Formula	Symmetry	System	Method	Remark	Equilibrium E_a for Os-vacancy-assisted diffusion from the ground-state site, Os-rich [eV]	Al-rich equilibrium activation enthalpy of diffusion via V_Os, with its most stable site as the zero of energy [eV]
OsAl	Pm-3m	dissolved Ti, rich limits set by the pure elements or spontaneous vacancies, ignoring other compounds	RPBE on r2SCAN geometries	the same calculation in r2SCAN missed its lab check; this route is in doubt	5.17	3.08